Calculated properties

With PBEsol (partly with r²SCAN force constants) + T-matrix and Boltzmann transport, we obtain for Nb on In's site in ZnInGaO4 [R3m] (ordered model, charge +2, no free-carrier scattering, 1e20 defects/cm³, averaged over directions) (remark: the same calculation in r2SCAN missed its lab check on dopants that give free carriers; the defect's scattering is probably a little low; the change in the bonds probably reaches beyond the atoms calculated; the real, disordered material conducts heat much less well; probably a little high, from the phonon mesh) a relative decrease in lattice thermal conductivity κ_L at 300 K of 19 % and an added lattice thermal resistivity Δ(1/κ_L) at 300 K of 10 m K/kW.
With optB88-vdW//rev-vdW-DF2, we obtain for the reaction CCCC* → 2 C2* on Si-terminated NbSi2(10-12) (remark: the same calculation in rev-vdW-DF2 missed its lab check) an E_TS − E_IS, with the adsorbed reactant as initial state of 1.33 eV.
Calculations on the reaction Mo(NH)Cl4* → MoNCl4* + H* on Mo/N-terminated β-Mo2N(001) with rev-vdW-DF2 (remark: this method missed its lab check; only an estimate, as no saddle converged; further bonds break past the saddle) yield an E_TS − E_IS, with the adsorbed reactant as initial state of 1.67 eV.
With optB88-vdW//rev-vdW-DF2, we obtain for atomic F adsorbed on Ir(211) (remark: the same calculation in rev-vdW-DF2 missed its lab check on binding energies) an adsorption free energy in the harmonic approximation at 200 °C and 10 Pa of -3.21 eV, an adsorption free energy in the harmonic approximation at 300 °C and 10 Pa of -3.01 eV and an adsorption free energy in the harmonic approximation at 400 °C and 10 Pa of -2.80 eV.
Calculations on Si-terminated TiSi(210) (lattice constants b < c < a) with adsorbed C6H6 with rev-vdW-DF2 yield a ΔE_ZPE,ads of 0.02 eV, an adsorbate net charge from Bader charge analysis of -0.04 e, a work function shift on adsorption at 1 adsorbate per 0.97 nm² of -0.52 eV and a highest harmonic vibrational frequency of the adsorbate of 3098 1/cm.
With r²SCAN+rVV10, we obtain for the reaction Hf(OiPr)4 → Hf(OiPr)3* + OiPr* (Hf(OiPr)4 = tetraisopropoxohafnium) on clean W(110) (A = 1.48 nm² per cell) a Bader atomic charge of the W atom taking part in the reaction, at the transition state of 0.40 e, a Bader atomic charge of the Hf atom taking part in the reaction, at the transition state of 2.13 e and a Bader atomic charge of the O atom taking part in the reaction, at the transition state of -1.17 e.
With r²SCAN+rVV10, we obtain for the tetragonal (P42/nmc) phase of Hf0.5Zr0.5O2 doped with Ga on 6.25% of cation sites, with 1.56% of the O sites vacant for charge compensation (in-plane lattice fixed to the polar phase's (111) plane at 0% biaxial strain, most stable orientation of this phase, one Hf15Zr15Ga2O63 special quasirandom structure) (remark: the tetragonal cell is distorted, and is tetragonal only on average) a mean atomic charge of Ga from Bader analysis of 1.99 e, a mean atomic charge of Hf from Bader analysis of 2.73 e, a mean atomic charge of Zr from Bader analysis of 2.70 e and a mean atomic charge of O from Bader analysis of -1.35 e.
Calculations on Zn-Hf co-doped wurtzite Al0.67Sc0.33N with 2.08% Zn and 2.08% Hf on the cation sites (stress-free, Al30Sc16HfZnN48 SQS supercell, one configuration) with r²SCAN+rVV10 (remark: this method missed its lab check) yield a thickness-mode electromechanical coupling coefficient kt² of 22.1 %.
Calculations on SiH3SiH2SiH2 adsorbed on Si-terminated PtSi(011) (axes b < a < c) with rev-vdW-DF2 yield an adsorbate net charge from Bader charge analysis of 0.14 e, a work function shift on adsorption at 1 adsorbate per 1.58 nm² of -0.15 eV and a highest harmonic vibrational frequency of the adsorbate of 2151 1/cm.
With rev-vdW-DF2//r²SCAN+rVV10, we obtain for the reaction 1/2 F2(g) → F(surface) on F adsorbed on clean diamond C(100)-2×1 with unbuckled dimers, 7.9 atoms/nm² (surface area of 1.01 nm² per cell) (remark: r2SCAN+rVV10 missed its lab check on metals; r2SCAN+rVV10's magnetism here may be an artefact) an integral reaction energy at this coverage, averaged from zero coverage of -3.76 eV and an incremental reaction energy, averaged from 4.0 per nm² up to this coverage of -3.75 eV.
With rev-vdW-DF2, we obtain for I substituting for one Si atom at a depth of 3.8 Å in Co/Si-terminated CoSi2(110) a signed vertical distance of I above the clean slab's top atoms of -3.71 Å, an I displacement from the ideal lattice site of 0.11 Å, a nearest I–Co separation of 2.38 Å, a nearest I–Si separation of 2.80 Å, a Bader charge of the iodine atom of 0.00 e and a max. host atom displacement of 0.28 Å.
Calculations on a Zn atom (bonded to 4 O; to 5 O without the defect; 2.40 Å from the defect) at interstitial H (charge +1; as a hydroxyl; nearest metals Zn at 2.4 Å, Zn at 2.4 Å, Zn at 2.5 Å, Zn at 2.7 Å and Zn at 2.8 Å) in amorphous In-Ga-Zn-O (In:Ga:Zn = 1:1:4) with LAK on r²SCAN geometries (remark: such values missed their lab check; a learned potential made the glass) yield a C_Q(⁶⁷Zn) of -14.9 MHz.